DFT results

crystal & space group & case & method & remark & valence band maximum below the vacuum level [eV] & measured \\
\hline
hexagonal Na$_{3}$Sb & - & (0001) face, 19.1 Å film & DFT-PBE & - & 2.8 & Na3Sb (P63/mmc): ionisation energy = 3.1 eV (film, photoelectric threshold energy, photoemission threshold) \\
Bi$_{2}$BrCl$_{5}$ & - & free-standing 2D crystal & DFT-PBEsol & doubtful & 7.5 & - \\
Al2PAs & R3m & (11-20) surface, 7.9 Å film & HSEsol & - & 6.0 & - \\
ε-In$_{2}$S$_{3}$ & - & (0001) face, 11.7 Å film & DFT-PBEsol & - & 6.8 & - \\
In2PSb & R3m & (11-20) surface, 8.9 Å film & DFT-PBE & - & 4.9 & - \\
In$_{5}$As$_{2}$Sb$_{3}$ & I$\bar{4}$m2 & (100) face, 4.6 Å film & DFT (LDA) & - & 5.0 & - \\
CaSO$_{4}$ & F$\bar{4}$3m & (110) face, 6.0 Å film & HSE06@PBE & - & 8.8 & - \\
MgTiO$_{3}$ & C2/m & (100) face, 6.3 Å film & PBE+U & - & 7.3 & - \\